Simulation summary

Formula & Symmetry & Functional & Bulk modulus B [GPa] \\
\hline
La$_6$Zn$_4$AlSn & I4/mmm, #139 & SevenNet-l3i5 (machine-learned potential) & 46 \\
Sr$_2$Ca$_2$SiGeO$_8$ & C2, #5 & rigid-ion Morse (force field) & 81 \\